DFT results

We ran r2SCAN+rVV10 on the reaction Ru(tmm)(CO)3 → C7H5O3Ru* + H* (by C-H scission; Ru(tmm)(CO)3 = tricarbonyl(trimethylenemethane)ruthenium) at a full inhibitor layer of aniline (bound by aniline → C6H6N* + ½ H2; 2.0 per nm²) on clean Co(0001) surface (supercell area of 1.47 nm²) (remark: the inhibitors move aside, over an unknown barrier) and found that its Bader charge of the reacting Co atom at the transition state is 0.07 e, its Bader charge of the reacting C atom at the transition state is -0.45 e and its Bader charge of the reacting H atom at the transition state is -0.09 e.